[DFT (r2SCAN)] BaCu₄Ag (space group Cmmm): ρ = 7.76 g/cm³, ΔE vs. competing phases = 91 meV per atom, atomization energy per atom = 3.41 eV atom⁻¹, electronic DOS g(E_F) = 0.40 per eV per atom
[DFT (r2SCAN)] Zn₄O(BO₃)₂ (space group F4₁32), (331)-oriented surface: specific surface energy = 0.84 J m-2
[DFT (r2SCAN)] LaInPb₅ (space group Cm): formation energy per atom = -0.25 eV atom⁻¹
[DFT (r2SCAN)] half-Heusler LiGaSn: ρ = 4.97 g/cm³, ΔE vs. competing phases = 65 meV per atom, atomization energy per atom = 2.79 eV atom⁻¹, electronic DOS g(E_F) = 0.03 per eV per atom
[r2SCAN+U] Sr16Co7PdMo8O48 (space group P-1): ρ = 5.75 g/cm³
[r2SCAN+rVV10] Na₄RhH₅ (space group I4/m), (100)-oriented surface (remark: perhaps lowered by a distortion): specific surface energy = 0.21 J m-2
[hybrid DFT (HSE06)] AgAl₅Se₅S₃ (space group P4̄3m): formation energy per atom = -0.98 eV atom⁻¹
[DFT (r2SCAN)] Zr2SnO5 (space group P21/c), (100) surface: ionisation energy = 5.96 eV
[hybrid DFT (HSE06)] Be₂Sn₃Se₃S₃Br₄ (space group P2/m): calculated E_g (direct) = 1.75 eV
[learned potential, on a structure that it relaxed and DFT didn't] Ir₃PtSb₄ (space group P6₃/mmc), (101̄0)-oriented surface, slab: large: E_ads(H) from an ML potential on its own relaxed geometry without DFT relaxation = -0.44 eV, E_ads(S) from an ML potential on its own relaxed geometry without DFT relaxation = -0.52 eV, hydrogen adsorption energy minus sulfur adsorption energy from a machine-learning force field (MLFF), on an MLFF-optimised structure not optimised by DFT = 0.08 eV
[hybrid DFT (HSE06)] TiSn₇O₁₆ (space group Immm): calculated band-gap energy = 3.39 eV
[DFT (r2SCAN)] CdInAsTe (space group Pmn2₁): calculated band-gap energy = 0.44 eV
[DFT (r2SCAN)] ZnBeSe₂ (space group Pmn2₁), (100)-oriented surface: ionisation energy = 6.17 eV
[DFT (r2SCAN)] CsNa₂Ba₂H₄I₂Cl (space group I4/mmm): formation energy per atom = -1.17 eV atom⁻¹
[HSE06+D3] boron monoselenide (space group P6₃/mmc): cell volume per atom = 15.4 Å³ per atom
[DFT (r2SCAN)] FeRuRhGe (space group F-43m): bulk modulus B = 230 GPa